compound	space group	functional	volumetric mass density [g/cm³]	average distance from each atom to its closest neighbor [Å]	a [Å]	b-axis lattice constant [Å]	c [Å]	interaxial angle β in the conventional cell [°]
Sn3Cu8	No. 12	DFT (PBEsol)	9.186	2.647	8.464	3.772	10.05	103.0